free pair of neutral silicon and rhodium atoms, most stable electronic state found within the spin-unrestricted approach by scalar-relativistic r²SCAN => N_α − N_β at R = 1.8 Å 1, N_α − N_β at R = 2 Å 1
free pair of neutral magnesium and tin atoms, most stable electronic state found within the spin-unrestricted approach by scalar-relativistic Hartree-Fock (remark: unlike r2SCAN's) => N_α − N_β at R = 0.8 Å 2